DFT results

Crystal  Space group  Method  Result
NiCo₂Si₆  No. 71  DFT (PBE)  density of electronic states g(E) within roughly 0.2 eV on either side of the Fermi level 0.222 states/eV per atom
Ru (ruthenium)  -  DFT (PBE)  density of electronic states g(E) within roughly 0.2 eV on either side of the Fermi level 0.843 states/eV per atom; avg. Fermi velocity vF 6.281 10⁵ m/s